The Dy_Sr defect in Sr3SiO [Pnma, #62] (Wyckoff 4c, x = 0.01, y = 0.25, z = 0.06, in the chemical potential limit that most favors the defect) was studied in r2SCAN+rVV10 with HSE06 band edges, where its energy of defect formation with the Fermi level at the gap centre equals 0.43 eV.